First-principles data

Compound; Symmetry; Case; Functional; Remark; max. displacement of host atoms [Å]
Hf₂CN; R3m, #160; neutral interstitial C, 28-atom cell; r²SCAN; -; 0.258
CaRuO4; I41; neutral Cu interstitial, 24-atom cell; r²SCAN; -; 0.677
Rh₇Ga; Fm-3m, #225; neutral B interstitial, 32-atom cell; r²SCAN; -; 0.214
AgIn4AlSe8; P-42m; neutral O interstitial, 28-atom cell; r²SCAN; -; 0.427
Sr₃Pd₄Sb₄; Immm, #71; neutral interstitial Pd, 33-atom cell; r²SCAN; -; 0.440
Mg₅RhAg; P4/mmm, #123; neutral interstitial Ag, 28-atom cell; r²SCAN; -; 0.140
Nowotny–Juza LiZnAs; -; neutral interstitial As, 48-atom cell; r²SCAN; -; 1.193
SrRh₆SiAs₃; P-6m2, #187; neutral interstitial Rh, 33-atom cell; r²SCAN; -; 0.495
CaScCuS₂Te; Cmcm, #63; neutral interstitial Cu, 36-atom cell; r²SCAN; -; 0.254
Cd₅ZnS₂Te₄; Pm, #6; neutral interstitial Zn, 24-atom cell; r²SCAN; -; 0.329
K₃AuSn₄; Pmmn, #59; neutral He interstitial, 32-atom cell; r²SCAN; -; 0.787
Ag₂CuInS₄; I-4, #82; neutral Li interstitial, 32-atom cell; r²SCAN; -; 0.186
Ag4Cu; C2/m; neutral N interstitial, 30-atom cell; r²SCAN; -; 0.221
Li2HOCl; P4mm; neutral Li vacancy, 40-atom cell; r2SCAN+D3(BJ); doubtful; 0.580
CoNi₃Si₈; Cmmm, #65; neutral interstitial Si, 24-atom cell; r²SCAN; -; 0.269
CaYTeSe; R3m, #160; neutral N interstitial, 28-atom cell; r²SCAN; -; 0.384
HfZr3NbN5; R3m; neutral O interstitial, 30-atom cell; r²SCAN; -; 0.400
YCuSe₂; P3m1, #156; neutral H interstitial, 36-atom cell; r²SCAN; -; 0.150
PdSnTe₄; P2/m, #10; neutral interstitial Sn, 24-atom cell; r²SCAN; -; 2.533
SnGe6Si9; Pm; neutral Li interstitial, 32-atom cell; r²SCAN; -; 0.060
Ba₂GaSnAs; P-1, #2; neutral Ba monovacancy (10-fold site), 30-atom cell; r²SCAN; -; 0.264
SrCu₃; C2/m, #12; neutral N interstitial, 36-atom cell; r²SCAN; -; 0.325
Ba₂AgZn₄Al₃; P-4m2, #115; neutral interstitial Ag, 40-atom cell; r²SCAN; -; 0.470
In2GaAl2As5; I-4m2; neutral Al interstitial, 50-atom cell; r²SCAN; -; 2.507